Ta at the Σ5 (210)[001] symmetric tilt grain boundary of Cu (fcc), occupying Cu lattice sites, 3.5 solutes per nm²
functional: DFT (r2SCAN)
shortest Ta-Cu distance: 2.64 Å
Bader charge of the Ta solute: 1.25 e
expansion normal to the boundary, relative to the clean one: 0.20 Å